Simulation summary

crystal; symmetry; theory; result
CaCu5-type Ni5Y; -; r2SCAN; "reflectance at 450 nm 60 %; reflectance at 550 nm 60 %; reflectance at 633 nm 62 %; reflectance at 650 nm 62 %"
Ba2Cu5Zn12; R-3m; r2SCAN; "average QTAIM charge of Ba 1.08 e; average QTAIM charge of Cu -0.23 e; average QTAIM charge of Zn -0.08 e"
AgCd3Zr3F20; P63/m; r²SCAN shifted to the HSE06 gap; "theoretical offset of the absorption onset above the band gap 0.00 eV; energy at which direct absorption first reaches 10 per micrometre 2.85 eV; optical absorption coefficient for vertical transitions at a wavelength of 589 nm 0.00 per μm; maximum theoretical PV efficiency for a 0.5-micrometer-thick absorber (direct absorption only) 6.4 %"
NbRuPtZn; I-4m2; r2SCAN; "nearest-neighbour Nb–Pt distance 2.72 angstrom; nearest-neighbour Nb–Ru distance 2.72 angstrom; nearest-neighbour Ru–Zn distance 2.72 angstrom"
Ag8Cu; P-31m; r2SCAN; atomic volume 16.7 Å³/atom
La2O2Se; P-3m1; r2SCAN; "pressure coefficient of the band gap dE_g/dP 19.3 meV/GPa; theoretical change in band gap per unit volumetric strain -1.88 eV; theoretical hydrostatic deformation potential of the lowest direct gap (dE/d ln V) -2.77 eV; bulk modulus B 97.5 GPa"
Au3In; Pmmn; r2SCAN; "average QTAIM charge of Au -0.31 e; average QTAIM charge of In 0.94 e"
AgAuGaSc; F-43m; r2SCAN; "imaginary part of the interband dielectric function at 3 eV 9.0; imaginary part of the interband dielectric function at 5 eV 8.8"
Ag2Au8Ge; P4/mmm; r2SCAN; "average QTAIM charge of Ag 0.29 e; average QTAIM charge of Au -0.15 e; average QTAIM charge of Ge 0.60 e"
Ca2LaPd9; R-3m; r2SCAN; "calcium electric field gradient (V_zz) 0.43 ×10²¹ V/m²; η of the EFG at Ca 0.00; magnitude of the Ca quadrupole coupling constant 0.426 MHz; frequency of the uppermost Ca NQR line 0.091 MHz; lanthanum electric field gradient (V_zz) 11.5 ×10²¹ V/m²; η of the EFG at La 0.00"
Ho3Na4Se8Tm; R-3m; r²SCAN+rVV10; formation energy -1.99 eV atom⁻¹
Sr3Co2TaO9; C2; r²SCAN+U; ΔE to next VB (same spin) 0.31 eV
CaPdSi2; Cmcm; r2SCAN; "unscreened free-electron (Drude) plasma energy 5.14 eV; lowest bare plasma energy over all polarisations 3.91 eV; lowest plasmon excitation energy 15.33 eV; localised surface plasmon Q factor (−ε_1/ε_2) for 633 nm light 0.18; solar absorptance α_s (opaque) 44 %; T_lum (film thickness 10 nm) 47 %"
Fe3Si5Yb2; P4/mnc; r2SCAN; "silicon 3p occupation number per atom 2.8; E_F-referenced center of mass of the occupied Si 3p partial DOS -3.93 eV"
Y3RuN; Cmcm; r2SCAN; "ħω_p 2.28 eV; rms electron group velocity at E_F 3.14 ×10⁵ m/s; ρ_0λ product 31.4 ×10⁻¹⁶ Ω m²; smallest intraband plasma frequency 1.40 eV; ω_p,max 2.79 eV; ρ_0λ along the best axis 23.0 ×10⁻¹⁶ Ω m²"
Ba2PdZn3; Fmmm; r2SCAN; formation energy -0.36 eV atom⁻¹